{"compound": "one Pd adatom at the triangular-microfaceted B step of the Ti(0001) surface", "method": "transition-state theory on RPBE with PBEsol's prefactor", "remark": "the same calculation in r2SCAN+rVV10 missed its lab check on barriers; only a scale, as the barrier is under 3 kT", "rate per path of hopping along the step's foot (250 °C) [s⁻¹]": 1.1e+11, "rate per path of hopping along the step's foot (400 °C) [s⁻¹]": 1.9e+11}
{"compound": "one Ta adatom at the triangular-microfaceted B step of the Pd(111) surface", "method": "transition-state theory on RPBE", "remark": "the same calculation in r2SCAN+rVV10 missed its lab check on barriers; the adatom is metastable, as it's lower once it enters or rearranges the surface; the slab's magnetism may be an artefact; the prefactor is assumed, and may be tenfold off", "rate per path of hopping along the step's foot (25 °C) [s⁻¹]": 2.1e+09, "rate per path of hopping along the step's foot (100 °C) [s⁻¹]": 1.3e+10, "rate per path of hopping along the step's foot (250 °C) [s⁻¹]": 1.2e+11, "rate per path of hopping along the step's foot (400 °C) [s⁻¹]": 4.1e+11}
{"compound": "one Cu adatom at the triangular-microfaceted B step of the Os(0001) surface", "method": "transition-state theory on PBEsol with r²SCAN+rVV10's prefactor", "remark": "the same calculation in r2SCAN+rVV10 missed its lab check on barriers", "rate per path of hopping along the step's foot (25 °C) [s⁻¹]": 2300, "rate per path of hopping along the step's foot (100 °C) [s⁻¹]": 140000, "rate per path of hopping along the step's foot (250 °C) [s⁻¹]": 1.5e+07, "rate per path of hopping along the step's foot (400 °C) [s⁻¹]": 2.1e+08}
{"compound": "lone Nb adatom at a square-microfaceted A step on Ir(111)", "method": "transition-state theory on RPBE with r²SCAN+rVV10's prefactor", "remark": "the same calculation in r2SCAN+rVV10 missed its lab check on barriers", "rate per path of hopping along the step's foot (25 °C) [s⁻¹]": 0.0014, "rate per path of hopping along the step's foot (100 °C) [s⁻¹]": 1.8, "rate per path of hopping along the step's foot (250 °C) [s⁻¹]": 6500, "rate per path of hopping along the step's foot (400 °C) [s⁻¹]": 600000}
{"compound": "a single Ni adatom at an A step (with a square microfacet) of Pt(111)", "method": "transition-state theory on RPBE with PBEsol's prefactor", "remark": "the same calculation in r2SCAN+rVV10 missed its lab check on barriers", "rate per path of hopping along the step's foot (25 °C) [s⁻¹]": 44, "rate per path of hopping along the step's foot (100 °C) [s⁻¹]": 7900, "rate per path of hopping along the step's foot (250 °C) [s⁻¹]": 2.9e+06, "rate per path of hopping along the step's foot (400 °C) [s⁻¹]": 7.8e+07}
{"compound": "one Co adatom at the triangular-microfaceted B step of the Zr(0001) surface", "method": "transition-state theory on r²SCAN+rVV10 with PBEsol's prefactor", "remark": "this method missed its lab check on barriers; functionals disagree on its spin; the slab's magnetism may be an artefact", "rate per path of hopping along the step's foot (25 °C) [s⁻¹]": 1.4e+10, "rate per path of hopping along the step's foot (100 °C) [s⁻¹]": 3.9e+10}
{"compound": "lone Pt adatom at a square-microfaceted A step on Cu(111)", "method": "transition-state theory on PBEsol with r²SCAN+rVV10's prefactor", "remark": "the same calculation in r2SCAN+rVV10 missed its lab check on barriers; the adatom is metastable, as it's lower once it enters or rearranges the surface", "rate per path of hopping along the step's foot (25 °C) [s⁻¹]": 3100, "rate per path of hopping along the step's foot (100 °C) [s⁻¹]": 190000, "rate per path of hopping along the step's foot (250 °C) [s⁻¹]": 2.1e+07, "rate per path of hopping along the step's foot (400 °C) [s⁻¹]": 2.9e+08}
{"compound": "Cr adatom at a close-packed Rh(100) step", "method": "transition-state theory on PBEsol", "remark": "the same calculation in r2SCAN+rVV10 missed its lab check on barriers; functionals disagree on its spin", "rate per path of hopping along the step's foot (25 °C) [s⁻¹]": 48, "rate per path of hopping along the step's foot (100 °C) [s⁻¹]": 8000, "rate per path of hopping along the step's foot (250 °C) [s⁻¹]": 2.7e+06, "rate per path of hopping along the step's foot (400 °C) [s⁻¹]": 7e+07}
{"compound": "a single Co adatom at a B step (with a triangular microfacet) of Ag(111)", "method": "transition-state theory on RPBE with r²SCAN+rVV10's prefactor", "remark": "the same calculation in r2SCAN+rVV10 missed its lab check on barriers", "rate per path of hopping along the step's foot (25 °C) [s⁻¹]": 5.1e+07, "rate per path of hopping along the step's foot (100 °C) [s⁻¹]": 4.4e+08, "rate per path of hopping along the step's foot (250 °C) [s⁻¹]": 5.1e+09, "rate per path of hopping along the step's foot (400 °C) [s⁻¹]": 2e+10}
{"compound": "Cu adatom at a close-packed Au(100) step", "method": "transition-state theory on r²SCAN+rVV10", "remark": "this method missed its lab check on barriers", "rate per path of hopping along the step's foot (25 °C) [s⁻¹]": 1500, "rate per path of hopping along the step's foot (100 °C) [s⁻¹]": 120000, "rate per path of hopping along the step's foot (250 °C) [s⁻¹]": 1.8e+07, "rate per path of hopping along the step's foot (400 °C) [s⁻¹]": 3e+08}
{"compound": "one Pt adatom at the triangular-microfaceted B step of the Al(111) surface", "method": "transition-state theory on r²SCAN+rVV10", "remark": "this method missed its lab check on barriers; the adatom is metastable, as it's lower once it enters or rearranges the surface; the prefactor is assumed, and may be tenfold off", "rate per path of hopping along the step's foot (25 °C) [s⁻¹]": 500, "rate per path of hopping along the step's foot (100 °C) [s⁻¹]": 44000, "rate per path of hopping along the step's foot (250 °C) [s⁻¹]": 7e+06, "rate per path of hopping along the step's foot (400 °C) [s⁻¹]": 1.2e+08}
{"compound": "a single Zr adatom at a close-packed step of Nb(110)", "method": "transition-state theory on r²SCAN+rVV10 with PBEsol's prefactor", "remark": "this method missed its lab check on barriers; the slab's magnetism may be an artefact", "rate per path of hopping along the step's foot (25 °C) [s⁻¹]": 3.5e+07, "rate per path of hopping along the step's foot (100 °C) [s⁻¹]": 3.2e+08, "rate per path of hopping along the step's foot (250 °C) [s⁻¹]": 3.9e+09, "rate per path of hopping along the step's foot (400 °C) [s⁻¹]": 1.6e+10}
{"compound": "one Mg adatom at the triangular-microfaceted B step of the Ru(0001) surface", "method": "transition-state theory on RPBE with PBEsol's prefactor", "remark": "the same calculation in r2SCAN+rVV10 missed its lab check on barriers", "rate per path of hopping along the step's foot (25 °C) [s⁻¹]": 1.1e+08, "rate per path of hopping along the step's foot (100 °C) [s⁻¹]": 8.5e+08, "rate per path of hopping along the step's foot (250 °C) [s⁻¹]": 8.7e+09, "rate per path of hopping along the step's foot (400 °C) [s⁻¹]": 3.1e+10}
{"compound": "one Rh adatom at the triangular-microfaceted B step of the Hf(0001) surface", "method": "transition-state theory on PBEsol", "remark": "the same calculation in r2SCAN+rVV10 missed its lab check on barriers", "rate per path of hopping along the step's foot (25 °C) [s⁻¹]": 4.3e+10}